Task: estimate the DFT-r2SCAN result for a Zn atom (bonded to 4 O; 3.37 Å from the defect) at interstitial H (charge +1; as a hydroxyl; nearest metals Zn at 2.3 Å, Ga at 2.4 Å, Zn at 2.8 Å, Zn at 2.9 Å and Zn at 3.1 Å) in amorphous InGaZnO4 of low density (5.53 g/cm³) (remark: not checked against measurements; a learned potential made the glass; without the cell's charged background, about 0.2 eV higher per unit of positive charge; with the core hole its sign may differ).
Answer: initial-state Zn 1s core-level binding energy shift relative to the Zn average in the defect-free film 0.12 eV and ΔEB(Zn 1s, initial state) with respect to the same site in the defect-free cell 0.33 eV